DFT results

With HSE06, we obtain for the (110) surface of Cs4KAu5 [P4/mmm] (8.8 Å film) an ionization energy of 3.43 eV.